Simulation summary

We ran r2SCAN meta-GGA on a Ga atom (bonded to 4 O; 3.88 Å from the defect) at an O vacancy (charge +2; the missing O was bonded to 2 Ga and 1 Zn; nearest metals Ga at 2.2 Å, Zn at 2.3 Å, Ga at 2.6 Å, Zn at 3.0 Å and Ga at 3.3 Å) in InGaZnO4 in a low-density amorphous state at 5.24 g/cm³ (remark: such values missed their lab check; a learned potential made the glass; the structure isn't a minimum in HSE06; includes a lasting rearrangement of the glass) and found that its quadrupole coupling C_Q of ⁷¹Ga is 19.6 MHz and its field-gradient asymmetry η is 0.80.